DFT results

TaMo2S3Se3 (Cm, no. 8) | r2SCAN-L | density of states within about 0.2 eV of the Fermi energy: 0.345 states/eV per atom
TiGeO4 (Pmc21, no. 26) | r2SCAN50 | theoretical largest energy gap near the Fermi level: 8.314 eV | theoretical E_gap (HOMO-LUMO): 8.314 eV
WO3 (P4/nmm), Bi substituting for W, 12.5% Bi | DFT-r2SCAN | lattice parameter a: 5.399 Å | average bond length at the dopant site (6 nearest neighbors): 2.040 Å
Sr4CuAg3Zn2 (Cm, no. 8) | DFT-r2SCAN | bulk elastic modulus: 36 GPa
ordered Mg7In0.5Ga0.5 (P4/mmm, no. 123), neutral Mg vacancy (V_Mg) (site 3 of 5), 64-atom supercell, referenced to the pure elements | DFT-HSE06 (remark: doubtful: it includes the strain energy of another functional's geometry) | formation enthalpy: 0.5 eV
Sr3Pt (P312, no. 149), Sr-site La (La_Sr), substitution level 1/18 | r2SCAN+SOC | density of states within about 0.4 eV of the Fermi energy: 0.664 states/eV per atom
CsICl6 (R-3m, no. 166), neutral I vacancy (V_I), 32-atom supercell, referenced to the pure elements | DFT-r2SCAN (remark: doubtful: the cell's symmetry or starting geometry may have kept it from a lower structure) | formation enthalpy: 5.2 eV
CrTiSiN (R3m, no. 160) | PET-OMat-S (machine-learned potential) | Voigt–Reuss–Hill shear modulus: 23.42 GPa | VRH Young's modulus: 67.00 GPa | elastic constant C11: 215.4 GPa | elastic constant C12: 98.02 GPa | elastic constant C13: 142.1 GPa | elastic constant C33: 301.4 GPa
K2CaCdSb2 (P-4m2, no. 115), Cd-site In (In_Cd), substitution level 1/4 | DFT-r2SCAN | lattice parameter a: 5.019 Å | c-axis length: 8.411 Å | average bond length at the dopant site (4 nearest neighbors): 3.125 Å | per-atom volume change ΔV/V0: 1.558 %
Ag6ZnGa5 (C2/m, no. 12) | DFT-HSE06 | density of states within about 0.4 eV of the Fermi energy: 0.272 states/eV per atom
BaGa2Ge2 (Cmcm) | optB88-vdW | density of states within about 0.2 eV of the Fermi energy: 0.158 states/eV per atom
La2ZnCrO6 (R-3, no. 148) | DFT-PBEsol | ΔEf: -2.7 eV/atom
Cd2SnSe4 (I-4, no. 82), Sn-site Cr (Cr_Sn), substitution level 1/5 | TASK | net spin magnetic moment per cell: 2 Bohr magnetons | largest local spin magnetic moment μ_spin: 2.807 Bohr magnetons
ordered Sn0.4Ge0.6Se0.4Te0.6 (R3m, no. 160), (11-20) face, 8.3 Å thick layer | DFT-r2SCAN | theoretical smallest direct gap: 1.013 eV
La8Ge3Se5 (R-3m, no. 166), Se-site P (P_Se) (site 1 of 3), substitution level 1/10 | DFT-PBEsol | substitution energy: 1.0 eV
Ni3InAl2, (110) film, thickness: approx. 8 Å, indexing: ordered cell | DFT-HSE06 | theoretical bandgap: 0.0 eV